Formula  Symmetry  Case  Method  Remark  Result
gas-phase reaction Ca(allyl)2 → Ca(allyl) + allyl  -  -  a collision-limit estimate on CCSD(T)//PBE0-D3(BJ)  not checked against measurements; the program warned about an electronic state  log10 of an upper bound on the high-pressure rate constant in s⁻¹ (200 °C) -8.6; log10 of an upper bound on the high-pressure rate constant in s⁻¹ (300 °C) -3.8; log10 of an upper bound on the high-pressure rate constant in s⁻¹ (400 °C) -0.4
6-atom Ru nucleus on a Cu(100) substrate  -  most stable structure located, not reacted with the substrate  r2SCAN+rVV10  this method missed its lab check  binding energy per atom against isolated adatoms (positive if bound) 1.32 eV; energy to detach one atom as an isolated adatom 2.03 eV; energy per atom relative to the bulk metal 1.50 eV; binding energy per atom against free atoms (positive if bound) 5.17 eV; energy to split into adsorbed clusters of 4 and 2 atoms 1.63 eV; energy to split into adsorbed clusters of 3 and 3 atoms 2.89 eV
TiSi(210) surface reaction CH₃NH* → CH₂NH* + H* (Si-terminated slab, cell edges b < c < a)  -  -  harmonic transition-state theory on r2SCAN+rVV10//rev-vdW-DF2  the same calculation in rev-vdW-DF2 missed its lab check on barriers  log10 of the forward rate constant in s⁻¹ (200 °C) 3.6; log10 of the forward rate constant in s⁻¹ (300 °C) 5.2; log10 of the forward rate constant in s⁻¹ (400 °C) 6.3; log10 of the backward rate constant in s⁻¹ (300 °C, per site at unit coverages) 8.2
amorphous In-Ga-Zn-O (In:Ga:Zn = 3:1:2)  -  O atom (bonded to 2 In and 2 Ga; 2.69 Å from the defect) at interstitial H (charge -1; as H on metal; nearest metals Ga at 1.7 Å, In at 1.9 Å, Zn at 2.2 Å, Ga at 3.0 Å and In at 3.4 Å)  DFT-r2SCAN  not checked against measurements; a learned potential made the glass; the structure isn't a minimum in HSE06; usually not the lowest form at this charge; without the cell's charged background, about 0.2 eV higher per unit of positive charge; with the core hole its sign may differ  initial-state O 1s binding-energy shift (relative to its element's mean in the defect-free film) 0.29 eV; initial-state O 1s binding-energy shift (relative to the same atom without the defect) -0.32 eV
ZrO₂(1̄11) (monoclinic phase, bare surface)  -  etch step CH3F(g) → CH3 (on 1 O) + F (on 1 Zr) (CH3F breaking its C-F bond), 1.33 nm² surface cell  r2SCAN+rVV10  -  F-C distance at the transition state (a bond that the reaction breaks) 1.94 Å; lower bound on the transition state's imaginary frequency 585 cm-1
CH₃NCH₂(ads) → CH₂NCH₂(ads) + H(ads) on Ni-terminated δ-Ni₂Si(100) (axes b < a < c)  -  -  rev-vdW-DF2  -  C-H distance in the transition state (breaking bond) 1.54 Å; magnitude of the transition state's imaginary frequency (rigid slab) 839 cm-1; net Bader charge on the adsorbate in the transition state -0.37 e; zero-point correction to the forward barrier -0.19 eV
Ni₂ZrSi₂  I4/mmm  monocrystalline with (110) top facet, current flow in the plane of that facet and normal to [11̄0], zero surface specularity  r2SCAN + a Boltzmann size-effect model  not checked against measurements; its bulk resistivity comes from a calculation that missed its lab check  square-wire resistivity at 295 K (5 nm wide) 21.8 μΩ cm; square-wire resistivity at 295 K (10 nm wide) 15.2 μΩ cm; square-wire resistivity at 295 K (20 nm wide) 11.8 μΩ cm
Nb  Im3̄m  Si diffusion by exchange with a vacancy, substituting for Nb, as a complex with a vacant Nb site  DFT-r2SCAN  this method missed its lab check on differences between solutes  activation energy of diffusion with equilibrium vacancies 3.34 eV; activation energy of diffusion at a fixed vacancy concentration 0.55 eV
the reaction WBr4* → WBr3* + Br* on Si-terminated tetragonal WSi2(112)  -  -  rev-vdW-DF2  this method missed its lab check; the surface itself rearranges; the saddle has no imaginary mode on a rigid slab; the saddle is mainly another motion than the bond's breaking; further bonds break past the saddle  activation barrier from the adsorbed reactant 0.04 eV
gallium and niobium co-doped tetragonal-phase ZrO₂ (P42/nmc), at 3.12% and 3.12% of cation sites, respectively  -  no applied stress, one SQS realization with cell contents Zr₃₀GaNbO₆₄  DFT (LDA)  the same calculation in r2SCAN+rVV10 missed its lab check  energy relative to the polar Pca21 phase -4.4 meV per formula unit
reaction Co(iPr-amd)2* → Co(iPr-amd)* + iPr-amd* on Co/Si-terminated CoSi(100)  -  iPr-amd: N,N'-diisopropylacetamidinate  harmonic transition-state theory on RPBE//rev-vdW-DF2  close to its periodic image, so may depend on the cell's size; may be bound too weakly, as this method favours another spin; the barrier may be far too high, as the path may not begin at the reactant's lowest pose; only an estimate, as no saddle converged  log10 of the forward rate constant in s⁻¹ (200 °C) -0.2; log10 of the forward rate constant in s⁻¹ (300 °C) 2.1; log10 of the forward rate constant in s⁻¹ (400 °C) 3.7
asymmetric 38.8° grain boundary (-8 -11 10)/(16 -5 -2) (Σ95) in bcc Mo  -  -  LAK + Landauer transport  the same calculation in r2SCAN missed its lab check  specific resistance 0.963 fΩ m²; mean electron reflection probability (incident from the (-8 -11 10) grain) 52.5 %; mean electron reflection probability (incident from the (16 -5 -2) grain) 53.6 %; Landauer conductance per area 0.5505 ×10¹⁵ S/m²